Q: What does GGA-PBEsol give for Ba2YAuO6 [Fm-3m]?
A: The bulk modulus is 143 GPa.

Q: What does GGA-PBEsol give for PdNi2ZnCd2 [I4mm]?
A: The density of states within about 0.4 eV of the Fermi level is 0.403 states/eV per atom, the shear modulus (Hill average) is 42.43 GPa, the Young's modulus (Hill average) is 116.0 GPa, the highest zone-centre vibration of the computed cell is 227.9 cm⁻¹, the energy of mixing from PdNi2Zn3 and PdNi2Cd3 in the P4/mmm structure is 29.34 meV/atom and the Poisson's ratio (Hill average) is 0.367.

Task: estimate the r²SCAN result for ordered Hg0.4Zn0.6S [R3m].
Answer: energy of formation -0.65 eV/atom

Task: estimate the r²SCAN result for Al3P2As [P-4m2].
Answer: hole mass (harmonic mean over directions) 0.374 m_e